{"formula": "MgZnSe2", "sg": "P3m1", "xc": "HSE06@PBE", "calculated band-gap energy [eV]": 2.64}
{"formula": "B3N2As", "sg": "I-4m2", "case": "ε_biax = +1.6% in the (001) plane, all other strains zero", "xc": "HSE06 hybrid DFT", "calculated band-gap energy [eV]": 1.79}